With rev-vdW-DF2, we obtain for the reaction HCOOH* → HCO* + OH* on Rh(111) precovered with 3.0 PF3 per nm² (1.01 nm² cell) (remark: not checked against measurements) a reaction energy (each species adsorbed separately) of 0.01 eV.

With RPBE//rev-vdW-DF2, we obtain for Ir(CH$_2$CHCH$_2$)(ad) + O(ad) → Ir(ad) + CH$_2$CH(CH$_2$)O(ad) on Ir(100) (remark: this method puts whole depositions too far uphill) a reaction energy (each species adsorbed separately) of 0.35 eV.